Q: What does r²SCAN give for the Li-Pb compound Li₈Pb₃ (C2/m)?
A: The lattice constant a is 8.211 Å, the lattice constant b is 4.742 Å, the lattice constant c is 11.01 Å, the density is 5.412 g/cm³, the mean distance to the nearest neighbour is 2.854 Å and the β of the conventional cell is 104.2 °.

Task: estimate the GGA-PBEsol result for LaY5N6 (C2/m).
Answer: volume 15.0 Å³ per atom

Q: What does TM give for substitutional W on the Hg site in zinc blende mercury selenide (1 in 16) (remark: doubtful: it includes the strain energy of another functional's geometry)?
A: The substitution energy is 2.63 eV.

Task: estimate the HSE result for the (112̄0) surface of calcium nitride chloride (Ca₂NCl) (P6₃/mmc) (5.4 Å film).
Answer: mean distance to the nearest neighbour 2.390 Å, distance between the film's outermost nuclei 4.414 Å and shortest distance between two atoms 2.191 Å

Task: estimate the vdW-DF3-opt2 result for Sn2Si3 (Cm).
Answer: density of states within about 0.4 eV of the Fermi level 0.091 states/eV per atom

Q: What does SevenNet-0 (machine-learned potential) give for RbCaCO₃F (P6̄m2)?
A: The lowest optical phonon at the zone centre (negative if imaginary) is -74.54 cm⁻¹.

Q: What does r²SCAN give for substitutional Ge on the Sb site in cesium potassium silver antimonide (CsKAgSb) (P2₁/m) (1 in 8)?
A: The net spin moment of the cell is 1 μB and the largest spin moment on one atom is 0.259 μB.

Task: estimate the HSE result for substitutional Cu on the Ag site (site 1 of 2) in Pt-Ag compound Pt₅Ag₃ (C2/m) (1 in 9).
Answer: density of states within about 0.4 eV of the Fermi level 0.615 states/eV per atom

Task: estimate the rVV10 result for substitutional Nb on the Hf site in Hf-Zr compound Hf₂Zr₇ (P6̄2m) (1 in 6).
Answer: density of states within about 0.4 eV of the Fermi level 1.205 states/eV per atom

Q: What does HISS give for the (001) surface of thallium iron bromide (TlFeBr₄) (Pnna) (5.1 Å film) (remark: not the ground state)?
A: The largest spin moment on one atom is 4.077 μB.

Q: What does WC give for the (110) surface of MgZr2Rh (P4mm) (6.8 Å film)?
A: The density of states within about 0.2 eV of the Fermi level is 0.943 states/eV per atom.

Task: estimate the SevenNet-l3i5 (machine-learned potential) result for hafnium titanium oxide (Hf₃TiO₈) (Immm).
Answer: formation energy -3.39 eV per atom

Task: estimate the optB86b-vdW result for the (100) surface of Y2Pd2In (P4/mbm) (15.3 Å film).
Answer: density of states within about 0.2 eV of the Fermi level 0.625 states/eV per atom

Q: What does r²SCAN give for In4AlP4Sb (Imm2)?
A: The volume is 26.2 Å³ per atom.

Q: What does HSE give for a neutral Se-on-Sn antisite in a sheet of PdSnSe4 (36-atom cell, from the pure elements)?
A: The formation energy is 2.13 eV.

Q: What does GGA-PBEsol give for substitutional Zr on the La site in lanthanum yttrium aluminum carbide (LaY₂AlC) (P2/m) (1 in 6)?
A: The substitution energy is -0.70 eV.

Task: estimate the PET-MAD-S 1.6 (machine-learned potential) result for Mg3ZnN (Pm-3m).
Answer: formation energy -0.42 eV per atom

Q: What does DFT-LDA give for the Dy-Cd compound DyCd₂ (P6/mmm)?
A: The density of states within about 0.2 eV of the Fermi level is 5.313 states/eV per atom, the mean Fermi velocity is 0.706 10⁵ m/s, the spin polarisation near the Fermi level is -87.93 % and the largest spin moment on one atom is 4.629 μB.

Q: What does HISS give for the (010) surface of Sc2ZrCoCu2Al3 (Amm2) (22.6 Å film)?
A: The work function is 3.33 eV.

Task: estimate the HSE result for substitutional Cd on the Pb site (8-fold site) in Th-Pb compound Th₅Pb₄ (P6₃/mcm) (1 in 16).
Answer: substitution energy 0.78 eV

Q: What does r²SCAN give for the (112̄0) surface of Pt-Ag-Cu compound PtAg₂Cu₄ (R3m) (4.1 Å film)?
A: The work function is 4.50 eV.

Q: What does r²SCAN give for the (100) surface of La₃Pd₂Si₂N₃ (I4/mmm) (3.9 Å film)?
A: The density of states within about 0.2 eV of the Fermi level is 0.390 states/eV per atom.

Q: What does DFT-LDA give for a neutral P vacancy (site 2 of 5) in In₇GaP₅As₃ (P3m1) (48-atom cell)?
A: The calculated gap between filled and empty levels is 0.000 eV.

Task: estimate the r²SCAN result for Pt substituting for Ag in Ag3NO3Se (R3c) (1 in 12).
Answer: lattice constant c 11.70 Å, mean distance from the doped site to its 2 nearest neighbours 2.020 Å and change in volume per atom 0.055 %

Task: estimate the GGA-PBEsol result for the (010) surface of LaBiO₂Se (P2₁/m) (4.1 Å film).
Answer: ionization potential 4.76 eV

Task: estimate the r²SCAN result for substitutional Cu on the Mg site in magnesium acetylide (MgC₂) (P4₂/mnm) (1 in 16).
Answer: calculated widest gap near the Fermi level 1.077 eV and calculated gap between filled and empty levels 1.077 eV

Q: What does HSE give for substitutional Ta on the Nb site (site 3 of 3) in Nb-V compound Nb₅V (C2/m) (1 in 20)?
A: The density of states within about 0.4 eV of the Fermi level is 1.169 states/eV per atom.

Q: What does DFT-LDA give for the (10-10) surface of 4H-SiC (P63mc) (8.0 Å film, hydrogen-capped)?
A: The ionization potential is 4.98 eV.

Task: estimate the TM result for Mn2Fe3Ge3 (R-3m) (remark: doubtful).
Answer: net magnetic moment 0.25 μB per atom

Q: What does r²SCAN give for the Ca-Mg-Ag compound Ca₂MgAg₃ (P3̄m1)?
A: The lattice constant a is 5.075 Å, the lattice constant c is 12.27 Å, the density is 5.195 g/cm³, the mean distance to the nearest neighbour is 2.977 Å and the shortest distance between two atoms is 2.907 Å.

Q: What does HSE give for the (001) surface of Ca-Y compound Ca₈Y (I4/mmm) (10.9 Å film)?
A: The work function is 2.82 eV.

Task: estimate the HSE result for K substituting for Ba (site 2 of 2) in Ba3ZrFe2O9 (P-3m1) (1 in 9) (remark: doubtful: the cell isn't fully relaxed).
Answer: calculated widest gap near the Fermi level 1.634 eV, calculated gap between filled and empty levels 1.634 eV, net spin moment of the cell 23 μB and largest spin moment on one atom 3.998 μB